Simulation summary

Mo4BeB3 in Pmm2 | r2SCAN | plasma frequency 5.57 eV | RMS Fermi velocity 5.65 ×10⁵ m/s | λ × ρ0 9.74 ×10⁻¹⁶ Ω m² | ωp,min 4.92 eV | maximum plasma frequency 6.25 eV | ρλ product along the best axis 7.49 ×10⁻¹⁶ Ω m²
CaFe4Ga8 in I4/mmm | r2SCAN | plasma frequency 4.24 eV | RMS Fermi velocity 4.63 ×10⁵ m/s | λ × ρ0 14.6 ×10⁻¹⁶ Ω m² | ωp,min 3.70 eV | maximum plasma frequency 4.48 eV | ρλ product along the best axis 13.4 ×10⁻¹⁶ Ω m²
Ce2Al3Ge4 in Cmce | r2SCAN | plasma frequency 2.81 eV | RMS Fermi velocity 4.02 ×10⁵ m/s | λ × ρ0 30.0 ×10⁻¹⁶ Ω m² | ωp,min 1.64 eV | maximum plasma frequency 4.13 eV | ρλ product along the best axis 17.8 ×10⁻¹⁶ Ω m²
MnAu2Zn2 in C2/m | r2SCAN | plasma frequency 4.70 eV | RMS Fermi velocity 7.67 ×10⁵ m/s | λ × ρ0 18.0 ×10⁻¹⁶ Ω m² | ωp,min 4.07 eV | maximum plasma frequency 5.25 eV | ρλ product along the best axis 14.4 ×10⁻¹⁶ Ω m²
V3Cr3B8 in Pmm2 | r2SCAN | plasma frequency 2.64 eV | RMS Fermi velocity 2.46 ×10⁵ m/s | λ × ρ0 19.0 ×10⁻¹⁶ Ω m² | ωp,min 2.30 eV | maximum plasma frequency 3.00 eV | ρλ product along the best axis 14.6 ×10⁻¹⁶ Ω m²
LaYPt4Sn2 in P-6m2 | r2SCAN | plasma frequency 4.75 eV | RMS Fermi velocity 6.27 ×10⁵ m/s | λ × ρ0 14.5 ×10⁻¹⁶ Ω m² | ωp,min 3.20 eV | maximum plasma frequency 5.36 eV | ρλ product along the best axis 11.8 ×10⁻¹⁶ Ω m²
LaCuGe3 in Cmmm | r2SCAN | plasma frequency 3.93 eV | RMS Fermi velocity 6.28 ×10⁵ m/s | λ × ρ0 21.9 ×10⁻¹⁶ Ω m² | ωp,min 2.37 eV | maximum plasma frequency 4.59 eV | ρλ product along the best axis 17.3 ×10⁻¹⁶ Ω m²
Ba2Pt6GeSi in C2/m | r2SCAN | plasma frequency 3.38 eV | RMS Fermi velocity 6.06 ×10⁵ m/s | λ × ρ0 27.7 ×10⁻¹⁶ Ω m² | ωp,min 2.92 eV | maximum plasma frequency 3.69 eV | ρλ product along the best axis 23.9 ×10⁻¹⁶ Ω m²